{"compound": "ZrNiP2", "space_group": "P4/nmm, #129", "system": "antimony-for-phosphorus substitution (8-fold site), 1 in every 16 substituted", "method": "MACE-MPA-0 (machine-learned potential)", "substitutional energy [eV]": 1.32}
{"compound": "AlZnAuSc (1 1 0)", "space_group": "F-43m, #216", "system": "film thickness 9.1 Å", "method": "optB88-vdW", "remark": "doubtful: it includes the strain energy of another functional's geometry", "surface formation energy [J m-2]": 1.13}